Computed values

| Compound | Case | Functional | Remark | Result |
|---|---|---|---|---|
| (2×1)-reconstructed Ge(100) surface with each dimer atom capped by a single Cl | etch step (*Ge)2(*GeCl)GeCl + H2O(g) → (*Ge)2(*GeCl)Ge(OH) + HCl(g) (H2O replacing Cl), 1.28 nm² cell | RPBE//r2SCAN+rVV10 | r2SCAN+rVV10 missed its lab check on barriers | E_a (from the adsorbed state) 0.98 eV; relative TS energy (separated reactants = 0) 1.04 eV; E_a,rev (from adsorbed products) 0.06 eV; overall activation energy (maximum energy rise from any state to any later state, desorption included) 1.04 eV |
| (Al_Hf, V_O) defect pair at the 180° domain wall parallel to (110) in the polar orthorhombic Pca2₁ phase of Hf0.5Zr0.5O2 | with the tetragonal pattern reversed and the polar layers in register, cations ordered in planes that alternate along c, charge +1, defect at (0, 0, 0) and (0.25, -0.25, 0.25) of the non-polar parent's cell, 3-fold O site, one defect per 74 Å² of wall | PBEsol on r2SCAN+rVV10 geometries | not checked against measurements; uncorrected for its images' field, which can attract the wall | E_b to the domain wall (positive if attractive) 0.607 eV; absolute energy difference between the two domains 0.000 eV |
| polar Pca2₁ phase of Hf0.5Zr0.5O2 with 3.12 cat.% In and 3.12 cat.% Ta | stress-free, one quasi-random Hf15Zr15InTaO64 cell, single domain, axis 1 the long one and 3 along the polarization as counted from fluorite | HSE06 hybrid DFT | not checked against measurements | stress-form piezoelectric constant (e33) -1.39 C m⁻²; stress-form piezoelectric constant (e31) -2.16 C m⁻²; stress-form piezoelectric constant (e32) -1.61 C m⁻²; stress-form piezoelectric constant (e15) -0.35 C m⁻²; stress-form piezoelectric constant (e24) 0.57 C m⁻² |
| 0.25 ML O(hcp)/Ru(0001) in the (2×2) phase | MoO2Cl2 adsorbed, 1.01 nm² cell, gas at 10 Pa | transition-state theory on rev-vdW-DF2//r2SCAN+rVV10 | not checked against measurements | log10 of the equilibrium fractional coverage by the intact molecule at 250 °C, ignoring reactions 0.0 |